1. Na3Ba7Pd2 in Cmmm: r2SCAN meta-GGA color coordinate L* 76, CIELAB a* (+ red, − green) 9, CIE 1976 b* coordinate 14, C* value in CIELAB color space 17
2. orthorhombic Bi2Mg in #63: r2SCAN+rVV10 color coordinate L* 89, CIELAB a* (+ red, − green) -1, CIE 1976 b* coordinate 6, C* value in CIELAB color space 6